Calculated properties

LAK on r2SCAN geometries gives an O atom (bonded to 2 In and 2 Zn at 2.01 to 2.16 Å) in amorphous InGaZnO4 of low density (5.53 g/cm³) (defect-free, quenched sample 1) (remark: such values missed their lab check; a learned potential made the glass) an oxygen-17 quadrupolar coupling C_Q of -3.63 MHz. DFT (r2SCAN) predicts that oxygen vacancy near the a-HfO$_2$/a-In$_2$O$_3$ interface (6.5 Å from interface 2 in a-In$_2$O$_3$, coordinated by 4 In) (remark: one site in one model; shallow levels aren't counted; a lower structure may be missing) has a Fermi-level-independent charge state in the band gap of amorphous In$_2$O$_3$ of 2 e. HSE06 + one-dimensional multiphonon theory predicts that Sb on Al's site in alpha-Al2O3 (R-3c) (net spin 0 μB at charge 0 and 1 μB at charge -1) (remark: from an extrapolated curve; such values missed their lab check badly, and real capture can be far faster) has a direct MPE electron capture cross section at room temperature (initial charge 0) of 3.7e-16 cm², a direct MPE electron capture cross section at 150 K (initial charge 0) of 3.6e-16 cm², a direct MPE electron capture cross section at 450 K (initial charge 0) of 3.8e-16 cm², a direct multiphonon rate coefficient for electron capture at room temperature into the defect with initial charge q = 0 of 7.1e-09 cm³/s and a local Arrhenius activation energy of the electron-capture cross-section σ$_n$ at about 300 K, trap charge 0 before capture of 0.00 eV. RPBE predicts that B-segregated Ru(0001)/TaN(0001) coincidence interface, with TaN in the WC prototype and Ta-terminated (area per solute 1.01 nm², supercell with 16:13 surface cells, rotation angle 13.9°, in-plane strains in TaN of 2.2% and 2.2%) (remark: not checked against measurements; an idealized interface, with no sites tried inside the TaN) has a solute trapping energy at the most stable trap site relative to an interstitial site in bulk Ru, negative if trapped of -1.59 eV. HSE06 on r2SCAN+rVV10 geometries predicts that a free-standing (010) film of 8 cation layers cut from polar orthorhombic (Pca21) ZrO2 (polar axis c, with 2 × (O replaced by 2 F) on each face per 27 Å² cell) (remark: not checked against measurements; the k-mesh can miss a band edge) has a mean IE of the two faces of 8.58 eV, an E$_{vac}$ − E$_{CBM}$ averaged over both faces of 3.13 eV and a computed band gap E$_g$ (counting any surface states) of 5.45 eV. r2SCAN ΔSCF on r2SCAN+rVV10 geometries gives an S atom (in F3S; bonded to 3 F, and to Ru of the surface) of reacted SF6 (split into F3S (on Ru) and 3 × F (on Ru)) on bare Ru(0001) (coverage 0.99 per nm²) (remark: its lab check passed, but had no case like this; other products may be lower) a S 2p3/2 core-level binding energy relative to E$_F$ (calibrated against one experimental peak) of 167.18 eV. transition-state theory on r2SCAN+rVV10 gives the reaction [CH3S]* + Ru(tmm)(CO)3 → [CH3S]Ru(tmm)(CO)2* + CO (Ru(tmm)(CO)3 = tricarbonyl(trimethylenemethane)ruthenium) at a full inhibitor layer of methanethiol (bound by MeSH → CH3S* + ½ H2; 6.2 per nm²) on pristine TiN(100) (1.78 nm² supercell, gas pressure 10 Pa) (remark: not checked against measurements; an unconfirmed saddle; with estimated vibrations) an Arrhenius activation energy of the reaction from the adsorbed state at 250 °C of 1.86 eV, a log₁₀ of the Arrhenius prefactor for the surface reaction starting from the adsorbed state, in s⁻¹, at 250 °C of 11.3, a log10 of the rate constant from the adsorbed state in s⁻¹ at 250 °C of -6.6 and a log10 of the reaction probability at 250 °C of -20.7. transition-state theory on optB88-vdW//r2SCAN+rVV10 gives the reaction O-[C3H9Si]* + MoOCl4 → O-MoCl4(O[C3H9Si])* at a full inhibitor layer of (dimethylamino)trimethylsilane (bound by SiMe3(NMe2) + H* → SiC3H9* + C2H7N; 2.8 per nm²) on amorphous SiO2 with 4.1 OH per nm² (1.45 nm² cell, gas at 10 Pa) (remark: not checked against measurements; one patch of a glass that a learned potential made; the slab has a lower form; with estimated vibrations) an Arrhenius activation energy of the reaction from the adsorbed state at 400 °C of 1.83 eV, a log10 of the rate constant from the adsorbed state in s⁻¹ at 400 °C of -2.0, a log k$_b$ (base 10, backward reaction, s⁻¹) at 400 °C of 2.2 and a log10 of the forward turnover frequency in s⁻¹ at 400 °C, neglecting the reverse reaction of -10.5. r2SCAN+rVV10//rev-vdW-DF2 predicts that adsorbed cyclo[C(CH$_3$)CH$_2$CH$_2$CH$_2$CH] on the Si-terminated PtSi(011) surface (axes b < a < c) (remark: the same calculation in rev-vdW-DF2 missed its lab check on binding energies) has a harmonic Gibbs free energy of adsorption at 10 Pa and 200 °C of -0.67 eV, a harmonic Gibbs free energy of adsorption at 10 Pa and 300 °C of -0.38 eV and a harmonic Gibbs free energy of adsorption at 10 Pa and 400 °C of -0.10 eV. r2SCAN on HSE06 geometries predicts that a $\mathrm{W_{i}}$ center in c-Si (charge +1, spin 1/2, about C3v symmetry, nucleus: Si with 4 Si at 2.35 to 2.36 Å, 4.53 Å from the atom with the most spin, mean of 3 alike) (remark: sensitive to the k-mesh; the isotropic part lacks core polarization) has a ²⁹Si a$_{iso}$ of -8.29 MHz and an A$_{dip}$(²⁹Si) (A∥ = A$_{iso}$ + 2A_dip) of -0.43 MHz. ωB97M-V//ωB97X-D3(BJ) gives the gas-phase dissociative ionization e⁻ + BMe2(NHMe) → BMe2 + NHMe⁺ (rearranged) + 2 e⁻ (remark: not checked against measurements) a thermochemical onset at 0 K of 11.56 eV. transition-state theory on optB88-vdW//r2SCAN+rVV10 gives the reaction O-H* + Ru(dmpd)2 → O-Ru(dmpd)* + Hdmpd (Ru(dmpd)2 = bis(2,4-dimethylpentadienyl)ruthenium) on amorphous HfO2 with 6.7 OH per nm² (1.19 nm² cell, gas at 10 Pa) (remark: r2SCAN+rVV10 missed its lab check on sticking probabilities; an approximate top, which may be no true saddle; one patch of a glass that a learned potential made; the saddle may be that of another motion) an Arrhenius activation energy of the reaction from the adsorbed state at 250 °C of 1.34 eV, a log10 of the rate constant from the adsorbed state in s⁻¹ at 250 °C of -0.3, a log k$_b$ (base 10, backward reaction, s⁻¹) at 250 °C of 9.4 and a log10 of the reaction probability at 250 °C of -4.1.